DFT results

r2SCAN meta-GGA predicts that an O atom (bonded to 2 Ga and 2 Zn at 1.96 to 2.09 Å) in amorphous ternary oxide containing gallium and zinc in a mole ratio of 2 to 1 (no defects, quench #4) (remark: such values missed their lab check; a learned potential made the glass) has a ¹⁷O quadrupolar coupling constant C_Q of 1.95 MHz and an electric-field-gradient (EFG) asymmetry η of 0.22.
rev-vdW-DF2 gives an ordered monolayer of the phosphonic acid C10H6F17O3P (R-PO(OH)2 → RPO3* + H2, R = 1H,1H,2H,2H-perfluorodecyl) on pristine Al(111) (1-molecule cell, 2.9 molecules/nm²) (remark: this kind of calculation missed its lab check) a ML thickness (top atom of uncoated substrate to top atom of film, leaving out H) of 13.1 Å.
DD-PBE0 on HSE06 geometries gives the niobium-magnesium pair (Nb_Hf–Mg_Hf) in baddeleyite-type HfO2 (charge -2, spin 1/2, about C1 symmetry, nucleus: Hf with 7 O at 1.99 to 2.28 Å, 3.38 Å from the atom with the most spin) (remark: hardly checked against measurements for such a metal; the isotropic part lacks core polarization) an isotropic hyperfine coupling constant of ¹⁷⁷Hf of 28.6 MHz and a ¹⁷⁷Hf anisotropic hyperfine parameter b (A∥ = a + 2b) of 0.64 MHz.
r²SCAN+rVV10 gives the band of the symmetric N-C stretch of CH3 bonded to N (2 modes per cell) at the reacting site after the step O-SiMe3* + ZrCp(NMe2)3 → O-Zr(C5H5)(NMe2)2* + SiMe3(NMe2) (earlier: SiMe3(NMe2) binds at O-H and loses NMe2 as HNMe2) on α-cristobalite SiO2(101) with 4.9 single silanols per nm² (1.6 nm² cell) (remark: not checked against measurements; the product may have lower forms) an IR intensity per cell with the field normal to the surface of 17 km/mol.
HSE06 ΔSCF on r²SCAN geometries predicts that an O atom (of a hydroxyl; neighbours Ga at 1.91 Å (which has 5 O), Zn at 2.15 Å (4 O); H at 0.977 Å; 0.98 Å from the defect) at interstitial H (charge -1; as a hydroxyl; nearest metals Ga at 2.4 Å, In at 2.5 Å, Ga at 2.7 Å, Zn at 2.7 Å and In at 2.7 Å) in non-crystalline In–Ga–Zn oxide with [In]:[Ga]:[Zn] = 2:1:1 (remark: a learned potential made the glass; metals trap two of the electrons, and in HSE06 such forms are almost never as stable as charge +1; includes a lasting rearrangement of the glass; without the cell's charged background, about 0.2 eV higher per unit of positive charge) has an oxygen 1s core-level binding energy minus its mean value in the film without defects of 0.57 eV.
LAK ΔSCF on r²SCAN geometries gives the O atom (of those within 4 Å) whose 1s level changes most at an O vacancy holding one H (charge -1; with two electrons trapped on metals) in amorphous ternary oxide containing indium and gallium in a mole ratio of 1 to 2 (remark: not checked against measurements; a learned potential made the glass; without the cell's charged background, about 0.2 eV higher per unit of positive charge; some sites may ionize in a larger cell; some sites aren't minima in HSE06; some sites include a lasting rearrangement of the glass; most sites are probably less stable than at charge +1) a mean O 1s binding-energy shift of the 8 sites coordinated by 1 In and 2 Ga, referenced to the mean for O in the defect-free film of -0.09 eV.
optB86b-vdW predicts that a 6-layer stack of MoS2 in AbA BcB CaC AbA CaC AbA stacking (stacking notation starts at the bottom, capitals mark anions) (remark: not checked against measurements) has an out-of-plane distance between the interfacial atomic planes of layers 1 and 2 from the bottom of 3.037 Å, an out-of-plane distance between the interfacial atomic planes of layers 2 and 3 from the bottom of 3.035 Å, an out-of-plane distance between the interfacial atomic planes of layers 3 and 4 from the bottom of 3.035 Å, an out-of-plane distance between the interfacial atomic planes of layers 4 and 5 from the bottom of 3.036 Å and an out-of-plane distance between the interfacial atomic planes of layers 5 and 6 from the bottom of 3.038 Å.
PBEsol ΔSCF on r²SCAN+rVV10 geometries predicts that a surface Ti atom (bonded to 5 N, and to In of the adsorbate; 0.1 Å below the adsorbate-free surface's top heavy atom) beside the adsorbed product of the step InMe3 → InMe2* + Me* on bare TiN(100) (coverage 0.86 per nm²) (remark: its lab check passed, but had no case like this; the product may have lower forms) has a XPS chemical shift of Ti 2p3/2 from the substrate component of -0.05 eV.
DD-PBE0 on HSE06 geometries predicts that the vacancy-lanthanum pair (V_O–La_Hf) in zircon-type HfSiO4 (charge +2, spin 1/2, about C1 symmetry, nucleus: La with 7 O at 2.28 to 2.44 Å, part of the defect, 4.83 Å from the atom with the most spin) (remark: the defect's images may have set the spin's place; the isotropic part lacks core polarization) has a ¹³⁹La isotropic hyperfine coupling constant of 13.5 MHz and a b(¹³⁹La) (A∥ = a_iso + 2b) of 7.85 MHz.
RPBE ΔSCF on r²SCAN+rVV10 geometries gives a C atom (bonded to 3 H and N; one of 8 alike) of intact adsorbed Hf(NMe2)4 on pristine Ir(111) (surface coverage 0.98 nm⁻²) (remark: not checked against measurements) a core-level C 1s binding-energy shift (relative to C bonded to 3 H and N in gaseous Hf(NMe2)4, a mean over 8 such atoms, after adding the adsorbate-free surface's work function) of -0.85 eV.
r2SCAN meta-GGA gives Ru (space group Fm-3m) (under [110] uniaxial compressive stress) (remark: past the first instability in r2SCAN) a lowest phonon frequency at 8% compressive strain (small-supercell wavevectors, translational modes excluded, negative if imaginary) of -1.12 THz and a lowest phonon frequency at 14% compressive strain (small-supercell wavevectors, translational modes excluded, negative if imaginary) of -5.05 THz.
HSE06 hybrid DFT predicts that the scandium-scandium pair (Sc_Hf–Sc_Hf) in ordered Hf0.5Zr0.5O2 (space group Pc) (polar orthorhombic phase, Hf and Zr in alternate (001) planes, charge -1, spin 1/2, about C1 symmetry, nucleus: Hf with 7 O at 2.03 to 2.28 Å, 4.67 Å from the atom with the most spin) (remark: this charge is never the stable one) has an atomic spin population (Voronoi partitioning) of 0.001 electrons and an integrated p spin density inside the atomic PAW sphere of 0.001 electrons.
r2SCAN meta-GGA predicts that a Zn atom (neighbours O at 1.85, 1.87 and 2.02 Å; nearest metal Zn at 2.75 Å; 2.18 Å from the defect) at an O vacancy (charge +2; the missing O was bonded to 3 Zn; nearest metals Zn at 2.1 Å, Zn at 2.2 Å, Zn at 2.8 Å, Zn at 2.8 Å and Zn at 3.2 Å) in amorphous ternary oxide containing indium and zinc in a mole ratio of 1 to 2 (remark: such values missed their lab check; a learned potential made the glass; the sign means little, as η is near 1) has a C_Q (e²qQ/h) of ⁶⁷Zn of 43.7 MHz and an electric-field-gradient (EFG) asymmetry η of 0.87.
PBEsol on r²SCAN geometries predicts that one W interstitial in organosilicate glass (SiCOH) with one CH3 per Si (charge state 0, averaged over the lowest-energy site in each cell) (remark: not checked against measurements; the glass is a bond-switching model) has a solution energy relative to bulk W of 4.91 eV and an E_sol (ref. free W atom) of -4.24 eV.
HISS predicts that gold replacing gallium (Au_Ga) in beta-Ga2O3 (space group C2/m) (Ga sublattice position coordinated by 6 O atoms, mean separation 2.00 Å, total spin magnetization 1 μB (charge state +1), 0 μB (charge state 0)) (remark: the host also self-traps holes; such barriers missed their lab check, and real ones can be far lower) has a classical hole capture barrier at charge 0 from the configuration coordinate diagram of 0.44 eV and a Marcus hole-capture barrier, q = 0 of 0.25 eV.
PBEsol ΔSCF on r²SCAN+rVV10 geometries predicts that a C atom (in CHO2; bonded to H and 2 O) of the adsorbed product of the step OH* + HCOOH → O2CH* + H2O on hydroxylated rutile SnO2(110) with surface densities of 4.7 terminal and 4.7 bridging OH per nm² (surface coverage 0.78 nm⁻²) (remark: its lab check passed, but had no case like this; the product may have lower forms; less sure, as electrons probably drifted into a level that the hole pulls down) has a BE(C 1s) relative to E_vac of the surface prior to adsorption (single-line experimental calibration) of 293.69 eV.